First-principles data

Crystal; Symmetry; System; Functional; Remark; Total-energy difference E − E_R3m [meV atom⁻¹]
6H-SiC; -; relaxed from P63mc; PET-MAD-S 1.6 (machine-learned potential); -; -1.25
4H-ZnS; -; relaxed from P63mc; PBEsol+U; doubtful: it includes the strain energy of another functional's geometry; 0.29
ordered Si0.5Sn0.5; #186; -; GFN1-xTB (tight binding); -; 120.2